Formula & Case & Theory & Remark & ΔE_seg (reference: most stable solute site in bulk Cu, negative = segregation favored) [eV] \\
\hline
Au diffusion along the coincidence interface of Cu(111) with Si-terminated 3C-SiC(111) & matched at 13:9 surface cells, rotated by 13.9°, SiC strained by -1.4% and -1.4% & RPBE & the same calculation in r2SCAN missed its lab check; an idealized interface & -0.40 \\